Calculations on Y4Au3Zn (Pmm2, #25) with DFT (r2SCAN) yield an average volume per atom of 23.7 A^3/atom.

With r²SCAN+rVV10, we obtain for Sc3Te4 (Cmmm, #65) an electronic DOS at the Fermi energy of 0.34 per eV per atom.

With DFT (r2SCAN), we obtain for GdCl3 (P63/m) a conduction-band density-of-states effective mass of 29 m_e, a conduction band effective density of states N_c at 300 K of 3.8e+21 per cm³, an energy distance to the next-lowest conduction band with the same spin orientation of 0.00 eV, an opposite-spin CB edge relative to the overall CB minimum of 1.06 eV, a m_h* of 2.7 m_e and a hole DOS effective mass of 5.3 m_e.

With DFT (r2SCAN), we obtain for ordered Hf1.5Zr0.5SnC (P3m1, #156) a bare intraband plasma frequency ħω_p of 5.00 eV, a lowest bare plasma energy over all polarisations of 3.37 eV, a lowest plasmon energy ħω_pl of 17.34 eV, a total solar absorptance of an opaque surface of 46 %, a visible transmittance T_vis at a film thickness of 10 nm of 28 % and a spectral width of the hyperbolic regime of 0.00 eV.

With DFT (r2SCAN), we obtain for ordered Ta0.8Nb0.2 (I4/m, #87) an absorptive part of the interband relative permittivity at 0.5 eV of 44, an absorptive part of the interband relative permittivity at 0.75 eV of 14, an absorptive part of the interband relative permittivity at 1 eV of 9.1, an absorptive part of the interband relative permittivity at 1.25 eV of 9.0, an absorptive part of the interband relative permittivity at 1.5 eV of 8.4 and an absorptive part of the interband relative permittivity at 2 eV of 7.1.

Calculations on Sr2Pd3Ga4Al (P-4m2) with DFT (r2SCAN) yield an unsigned quadrupole coupling constant (QCC) of Al of 3.42 MHz and a highest Al NQR frequency of 1.03 MHz.

Calculations on Ca10Si3O12(SO4)3F2 (P-6, #174) with r²SCAN shifted to the HSE06 gap yield an optical absorption edge at 1 μm⁻¹ (direct transitions only) of 7.33 eV, a calculated energy difference ΔE (absorption onset minus band gap) of 0.97 eV, an optical absorption edge at 10 μm⁻¹ (direct transitions only) of 7.67 eV, a direct absorption coefficient at 589 nm of 0.00 per μm and an ideal PCE at 0.5 μm absorber thickness (direct transitions only) of 0.0 %.

Calculations on Cs2KRuF6 (Fm-3m, #225) with r²SCAN shifted to the HSE06 gap yield a refractive index n (λ → ∞) of 1.55, an electronic part of the relative permittivity (ε_el) of 2.40, a real refractive index (589 nm) of 1.56, an optical absorption edge at 1 μm⁻¹ (direct transitions only) of 7.22 eV, a calculated energy difference ΔE (absorption onset minus band gap) of 4.57 eV and an optical absorption edge at 10 μm⁻¹ (direct transitions only) of 7.39 eV.